- bismuth oxide fluoride in No. 57: r2SCAN+D4 net magnetization 0.00 μB per atom
- Na$_{2}$MoSe$_{4}$ in No. 121: r²SCAN effective hole mass m$_{h}$* along the direction of largest mass 0.98 m_0, separation ΔE between the top valence band and the next lower band at the hole band edge 0.00 eV, smallest vertical gap to the next band up among states near the conduction band edge 0.23 eV, minimum energy spacing between the highest and second-highest valence bands near the band edge 0.00 eV, average effective mass of the heavier carrier 0.93 m_0